Simulation summary

formula  symmetry  method  remark  result  expt.
Rh₂NiCa₂  #71  r²SCAN  -  avg. Bader charge (Ca) 1.33 e; avg. Bader charge (Ni) -0.45 e; avg. Bader charge (Rh) -1.10 e  -
ScAcRb₂S₄  #10  r2SCAN+rVV10  -  Vzz at the Sc nucleus 1.66 ×10²¹ V/m²; EFG asymmetry parameter η at the Sc site 0.77; magnitude of the Sc quadrupole coupling constant 8.84 MHz; highest Sc NQR frequency 1.77 MHz; Vzz at the Ac nucleus -21.3 ×10²¹ V/m²; EFG asymmetry parameter η at the Ac site 0.94  -
Y₂MoO₁₂Se₃  #2  r²SCAN  -  C45 5.1 GPa; C46 1.5 GPa; C56 5.0 GPa  -
K2NbF7  P21/c  r²SCAN  -  E_hull 0.0 meV atom⁻¹; cohesive energy per atom 4.81 eV per atom; volumetric mass density 3.25 g/cm^3  density = 3.21 g/cm³ (monoclinic)
CrSe₃  #14  HSE  -  computed VBM–CBM gap 1.54 eV  -
ordered Ba₃As₁.₅P₀.₅  #14  r2SCAN+rVV10  -  formation energy -1.27 eV per atom  -
Sr3YIrO6  R-3c  r²SCAN  -  C11 184 GPa; C12 79.3 GPa; C13 73.8 GPa; C33 263 GPa; C44 68.5 GPa; C14 11.2 GPa  -
Zr4InC2P  P-6m2  r²SCAN  -  Vzz at the In nucleus -26.8 ×10²¹ V/m²; EFG asymmetry parameter η at the In site 0.00; magnitude of the In quadrupole coupling constant 499 MHz; highest In NQR frequency 83.2 MHz; Vzz at the C nucleus 0.23 ×10²¹ V/m²; EFG asymmetry parameter η at the C site 0.00  -
Co₂CeSi₂  #139  r²SCAN  -  worst-axis ρ0λ 15.1 ×10⁻¹⁶ Ω m²; spin polarization P of the electric current 76 %  -
ordered La₃AsSe₀.₅S₁.₅  #12  r2SCAN+rVV10  -  Vzz at the As nucleus 0.62 ×10²¹ V/m²; EFG asymmetry parameter η at the As site 0.84; magnitude of the As quadrupole coupling constant 4.66 MHz; highest As NQR frequency 2.60 MHz; Vzz at the Se nucleus -1.46 ×10²¹ V/m²; EFG asymmetry parameter η at the Se site 0.62  -
AlNi₆Mn  #123  r²SCAN  -  absorption cross section per unit volume of a small sphere in water from 400 to 700 nm 14 μm²/μm³; absorption cross section per unit volume of a small sphere in water from 700 to 1350 nm 5.0 μm²/μm³  -
Ba4SrGa5Sn  P-6m2  r²SCAN  -  bulk modulus B0 34 GPa  -
Ga₂ZnAu₃  #59  r²SCAN  -  magnitude of the Ga quadrupole coupling constant 34.0 MHz; highest Ga NQR frequency 17.0 MHz  -
C₆H₅AgN₂S  #19  r2SCAN+rVV10  -  in-plane me* 13 m₀; m*_DOS (electrons) 9.7 m₀; effective density of states in the conduction band at room temperature 7.6e+20 per cm³; energy separation to the next conduction band 0.00 eV; effective hole mass 1.6 m₀; hole eff. mass (in-plane) 1.1 m₀  -
Fe₂K₂Cl₇  #12  r2SCAN+U+rVV10  elastically unstable  C11 25.2 GPa; C12 3.6 GPa; C13 10.7 GPa; C22 8.7 GPa; C23 6.8 GPa; C33 17.1 GPa  -
C₆H₆NO₅P  #43  r2SCAN + SOC  -  spin-orbit-induced spin splitting in the valence band 0.00 meV; spin splitting of the conduction band 0.00 meV  -
NaFeO2  P41212  r²SCAN  -  Néel temperature TN 922 K; magnetic transition temperature (MFA) 1450 K; Curie–Weiss temperature -1390 K; magnon bandwidth W 164 meV; largest spin-wave velocity 49 km s⁻¹  NaFeO2 (β, orthorhombic, Pna21): Néel temperature = 723 K
C14H13Cl2NO2S  P-1  r2SCAN+rVV10  -  Vzz at the N nucleus -9.83 ×10²¹ V/m²; EFG asymmetry parameter η at the N site 0.31; magnitude of the N quadrupole coupling constant 4.86 MHz; highest N NQR frequency 4.02 MHz; Vzz at the S nucleus 4.46 ×10²¹ V/m²; EFG asymmetry parameter η at the S site 0.16  -
CaNaCl₃  #148  r2SCAN + SOC  -  spin-orbit-induced spin splitting in the valence band 0.00 meV; VB spin-splitting coefficient α 0.00 eV Å; spin splitting of the conduction band 0.00 meV; conduction-band spin-splitting constant α 0.00 eV Å  -
Pd₈CrV₂  #12  r2SCAN + SOC  -  anisotropy constant K 0.57 MJ/m³; E_MAE 0.19 meV per magnetic atom  -
AlPtNiLa  #160  r²SCAN  -  bulk modulus B0 97 GPa  -
Cs2LiNp3S8  P1  r2SCAN+rVV10  -  hole effective mass at 16° from the normal to the bc plane 2.8 m₀; mh* (8° from b) 3.8 m₀  -
ZnRh₇  #225  r²SCAN  -  ε2^inter(0.5 eV) 170; ε2^inter(0.75 eV) 84; ε2^inter(1 eV) 62; ε2^inter(1.25 eV) 52; ε2^inter(1.5 eV) 39; ε2^inter(2 eV) 20  -
Al₂PtRhLa  #129  r²SCAN  -  ε2^inter(0.5 eV) 58; ε2^inter(0.75 eV) 51; ε2^inter(1 eV) 46; ε2^inter(1.25 eV) 30; ε2^inter(1.5 eV) 22; ε2^inter(2 eV) 16  -
CH₂N₄  #1  r2SCAN+rVV10  -  energy spacing of the two uppermost valence bands 0.07 eV  -
Ti₄Sr₂O₉F₂  #12  r2SCAN shifted to the HSE06 gap  -  static refractive index n(0) 2.06; electronic dielectric constant 4.23; real refractive index (589 nm) 2.12; double refraction at long wavelengths 0.056; birefringence at 589 nm 0.062; νd 25  -
YTlK₂Cl₆  #14  r2SCAN+rVV10  -  shortest Y–Cl bond length 2.63 Å; shortest K–Cl bond length 3.08 Å; shortest Tl–Cl bond length 3.10 Å  -
C₆H₁₃CdNO₉  #4  r2SCAN+rVV10 shifted to the HSE06 gap  -  principal refractive index at 589 nm (16° from a) 1.59; refractive index at 36° from [001] at a wavelength of 589 nm 1.62; b-axis refractive index at 589 nm 1.63  -
GaPd₆Hf  #123  r²SCAN  -  magnitude of the Ga quadrupole coupling constant 0.685 MHz; highest Ga NQR frequency 0.342 MHz  -
Ga₆MnY  #123  r²SCAN  -  average volume of yttrium atoms by Bader partitioning 16.7 Å3; average volume of manganese atoms by Bader partitioning 13.9 Å3; average volume of gallium atoms by Bader partitioning 19.0 Å3  -
Ta₂CeBa₂N₆  #139  HSE  -  computed smallest direct gap 1.92 eV; computed Eg^SOC 1.61 eV; computed smallest same-k valence-to-conduction gap with SOC 1.88 eV  -
Pt₆Ba₂SiB  #166  r²SCAN  -  ε2^inter(3 eV) 12; ε2^inter(5 eV) 5.6  -